* triclinic K2Li2TiS4 [#1]: r²SCAN formation energy -1.47 eV/atom
* monoclinic MgPb4Se5 [#12]: GGA-PBEsol formation energy -0.66 eV/atom
* orthorhombic Rh4Pd [#71]: PET-OMat-S (machine-learned potential) formation energy 0.04 eV/atom
* monoclinic ordered Hg0.4Zn0.6Te [#8]: GGA-PBEsol formation energy -0.29 eV/atom
* orthorhombic ZrFeNi2Pd2 [#44]: LAK (remark: doubtful: it includes the strain energy of another functional's geometry) formation energy -0.14 eV/atom
* tetragonal ordered Ga0.8Al0.2Sb [#82]: PET-OMAD-S (machine-learned potential) formation energy -0.12 eV/atom
* trigonal Rb3Te2Se [#143]: r²SCAN formation energy -1.05 eV/atom
* HfTi3Mn2 [P4/mmm]: rMS-RPBEl (remark: doubtful: it includes the strain energy of another functional's geometry) formation energy -0.13 eV/atom